DFT results

(1 1 0)-oriented SnSiO₄ surface (space group C222₁, #20), film 10.2 angstroms in thickness
functional: MACE-MPA-0+D3(BJ) (machine-learned potential)
surface energy σ: 0.53 J m-2

(112̄0)-oriented GaInNAs surface (space group P3m1, #156), film 3.6 angstroms in thickness
functional: SevenNet-0 (machine-learned potential)
surface energy σ: -0.06 J m-2

(0 1 0)-oriented MoW surface (space group Cmmm, #65), film 11.1 angstroms in thickness
functional: RPBE
remark: doubtful: it includes the strain energy of another functional's geometry
surface energy σ: 2.87 J m-2

(1 0 1)-oriented CoSc₂ surface (space group I4/mcm, #140), film 8.4 angstroms in thickness
functional: SevenNet-l3i5 (machine-learned potential)
surface energy σ: 0.84 J m-2

(1 0 0)-oriented orthorhombic MgGeN₂ surface (space group Pna2₁, #33), film 11.0 angstroms in thickness
functional: r2SCAN+D3(BJ)-ATM
surface energy σ: 2.01 J m-2

rock-salt SnSe (space group Fm-3m), (110) surface, 6.3 Å film
functional: CHGNet 0.3.0 (machine-learned potential)
surface energy σ: 0.16 J m-2

(101̄0)-oriented NiCo₂Si₆ surface (space group P3̄m1, #164), film 13.2 angstroms in thickness
functional: PBEsol
remark: doubtful: it includes the strain energy of another functional's geometry
surface energy σ: 2.12 J m-2

(1 1 0)-oriented In surface (space group Im3̄m, #229), film 13.2 angstroms in thickness
functional: PBEsol
surface energy σ: 0.46 J m-2
experimental value: In (I4/mmm): mean surface energy = 0.6 J/m²

(0 1 0)-oriented MnP-type PdGe surface (space group Pnma, #62), film 3.6 angstroms in thickness
functional: PBEsol
remark: doubtful: it includes the strain energy of another functional's geometry
surface energy σ: 1.19 J m-2

(1 1 0)-oriented zinc blende ZnS surface (space group F4̄3m, #216), film 7.7 angstroms in thickness
functional: PET-OMAD-S (machine-learned potential)
surface energy σ: 0.50 J m-2

(0 0 1)-oriented Ta₂B surface (space group Pbcn, #60), film 5.6 angstroms in thickness
functional: PBE
remark: doubtful: it includes the strain energy of another functional's geometry
surface energy σ: 2.91 J m-2

(0 0 1)-oriented Li₂HOI surface (space group Pnma, #62), film 13.0 angstroms in thickness
functional: r²SCAN
surface energy σ: 0.24 J m-2

(1 1 0)-oriented fcc Cu surface, film 3.8 angstroms in thickness
functional: PBE
remark: doubtful: it includes the strain energy of another functional's geometry
surface energy σ: 1.52 J m-2
experimental value: Cu (fcc, Fm-3m): mean surface energy = 1.7 J/m²

(1 1 0)-oriented zinc blende HgSe surface (space group F4̄3m, #216), film 10.9 angstroms in thickness
functional: LDA
remark: doubtful: it includes the strain energy of another functional's geometry
surface energy σ: 0.30 J m-2

(1 1 1)-oriented cubic CeO₂ surface, film 12.5 angstroms in thickness
functional: PBEsol
surface energy σ: 0.80 J m-2
experimental value: CeO2 (Fm-3m): mean surface energy = 1.16 J/m² (surface enthalpy, anhydrous surface, averaged over facets, calorimetry on nanoparticles)

(112̄0)-oriented HgCdSTe surface (space group P3m1, #156), film 6.6 angstroms in thickness
functional: PBEsol
surface energy σ: 0.18 J m-2